First-principles data

Crystal & Case & Functional & Remark & ⁹¹Zr Fermi contact term A$_{iso}$ [MHz] \\
\hline
monoclinic ZrO$_{2}$ & Nb–Cl defect pair (NbZr–ClO), charge +1, spin 1/2, on the O site with 3 Zr at a mean 2.09 Å, about C1 symmetry, nucleus: Zr with 7 O at 2.05 to 2.26 Å, 3.48 Å from the atom with the most spin & HSE06 & hardly checked against measurements for such a metal; the isotropic part is numerically unsure by about 3 MHz; the isotropic part lacks core polarization & -8.36 \\